freestanding HfO2 membrane with (101) faces and 8 cation layers, derived from the polar oIII polymorph (Pca2_1), P along c, 1 F⁻ added to the P+ surface and 1 H⁺ to the P− surface per 36 Å² by LDA on r2SCAN+rVV10 geometries (remark: not checked against measurements; the bare film is only metastable) -> energy of reaction of the pristine film with HF, per charge pair formed on its faces (negative if exothermic) -3.951 eV
NH2-terminated α-cristobalite SiO2(101) at 4.9 NH2 nm⁻², etch step (*O)3SiF + HCl(g) → (*O)2SiClF + *OH (HCl breaking the Si-O back bond), computational cell spanning 1.63 nm² in the surface plane by HSE06-D3(BJ)//r2SCAN+rVV10 with a ωB97M-V cluster correction (remark: not checked against measurements; a proton is already shared or passed in the adsorbed state; the surface is metastable, as it has a lower form) -> adsorption energy ΔE_ads of the unreacted species (more negative = more strongly bound) -0.58 eV
polar orthorhombic ZrO2 doped with 3.12% Mg (cation-site basis) with both compensating (1.56%) and uncompensated (1.56%) vacancies on the O sites, cell and ions relaxed to zero stress, single Zr31MgO62 SQS cell, single-domain state, 1 along the long axis, 3 along P measured from the fluorite phase by r²SCAN (remark: not checked against measurements) -> stiffness tensor element c44 78 GPa, stiffness tensor element c55 73 GPa, stiffness tensor element c66 107 GPa
wurtzite ZnO (P63mc), Cu on Zn's site next to a vacancy of Zn, net spin 3 μB at charge 0 and 2 μB at charge -1 by HSE -> (0/1−) defect level above the top of the valence band 0.77 eV, (0/1−) defect level below the bottom of the conduction band 1.78 eV